Simulation summary

Calculations on Ce3CI5 (space group P-1) with r2SCAN+U yield a ρ_calc of 5.14 g/cm^3.